Calculated properties

| compound | case | functional | remark | result |
|---|---|---|---|---|
| SnS-structured monolayer SnSe | at -4% biaxial strain, in a form that is relaxed from a start with the two planes slid opposite ways, and the metals close together between the chalcogens, on the polar form's lattice | r²SCAN+rVV10 | not checked against measurements | energy relative to the polar phase 248.49 meV per 4-atom cell |
| Janus monolayer of SnS-type SnGeTe₂ with the GeTe half above and the SnTe half below | lowest form kept from a search in a 2×2 cell, on the polar form's lattice, space group P1 | r²SCAN+rVV10 | not checked against measurements; only roughly relaxed, and may have returned to the polar or another known form | energy relative to the polar phase 20.00 meV per 4-atom cell; magnitude of the vacuum-level offset between its two sides 0.30 V; thickness between the outermost atomic planes 2.98 Å |
| Janus monolayer of SnS-type PbGeS₂ with the GeS half above and the PbS half below | in a form with the polar displacement along the diagonal, on its own relaxed lattice | r²SCAN+rVV10 | not checked against measurements | energy relative to the polar phase 43.31 meV per 4-atom cell |